Simulation summary

According to r2SCAN+rVV10, In1 La1 Mn1 Te3 [Pnma] has an E_form of -1.00 eV per atom.
According to r²SCAN, Ba2PtGa3 [Fmmm] has an E_form of -0.67 eV per atom.
According to r²SCAN, Co1 Ge4 Ir3 La2 [P-4m2] has an E_form of -0.76 eV per atom.
At the r²SCAN level, Nb1 Rh5 Zr2 [Pbam] shows an E_form of -0.76 eV per atom.
At the r²SCAN level, In12 La4 Rh1 [Im-3m] shows an E_form of -0.63 eV per atom.
According to r²SCAN, ordered Zr0.5Ti0.5Au3 [C2/m] has an E_form of -0.40 eV per atom.
According to r²SCAN, C2 Ta1 V2 [R-3m] has an E_form of -0.59 eV per atom.
According to r²SCAN, ordered ScPt2Ga0.5Al0.5 [Amm2] has an E_form of -1.16 eV per atom.
According to r²SCAN, C2 Fe1 Y2 [C2/m] has an E_form of -0.34 eV per atom.
At the r²SCAN level, Au2 Mg1 Sc2 [P4/mbm] shows an E_form of -0.75 eV per atom.
According to r²SCAN, Au4 Ba8 Pd1 [R-3m] has an E_form of -0.59 eV per atom.
According to r²SCAN, Al12 Cu5 La2 [R-3m] has an E_form of -0.31 eV per atom.
At the r²SCAN level, Ag3 Ca3 Pd2 [P-62m] shows an E_form of -0.46 eV per atom.
According to r2SCAN+rVV10, As1 Au1 Cs1 S3 [C2/m] has an E_form of -0.57 eV per atom.
According to r2SCAN+rVV10, C7H17Cl3NOTa [P-1] has an E_form of -0.48 eV per atom.
According to r²SCAN, Ba2 Ge3 In4 Zn1 [P-4m2] has an E_form of -0.39 eV per atom.
At the r²SCAN level, LiMgGe [Pmmn] shows an E_form of -0.34 eV per atom.
At the r²SCAN level, Ba1 Ir1 O6 Tl2 [Pmn2_1] shows an E_form of -1.27 eV per atom.
According to r²SCAN, Ba2 Cu2 O6 Ru1 [C2/m] has an E_form of -1.69 eV per atom.
At the r²SCAN level, Al2 Mg1 Pd2 Zr1 [P-3m1] shows an E_form of -0.67 eV per atom.
At the r²SCAN level, Ga3 Ni2 Y1 [P6/mmm] shows an E_form of -0.50 eV per atom.
According to r²SCAN, In2 N1 Sc2 [R-3m] has an E_form of -1.05 eV per atom.
According to r²SCAN, B6 Ni21 Yb2 [Fm-3m] has an E_form of -0.28 eV per atom.
According to r2SCAN+rVV10, F6 Zn1 [P-1] has an E_form of -1.05 eV per atom.